DFT results

t-phase Hf₀.₅Zr₀.₅O₂ (space group P42/nmc) with 6.25 cation% Sr and 6.25 cation% W, σ = 0, single SQS configuration, Hf₁₄Zr₁₄Sr₂W₂O₆₄ by r2SCAN+rVV10 (remark: the tetragonal cell is distorted, and is tetragonal only on average) → effective coordination number around W 5.0, average length of bonds to W 1.875 angstrom, effective coordination number around O 3.0, average length of bonds to O 2.110 angstrom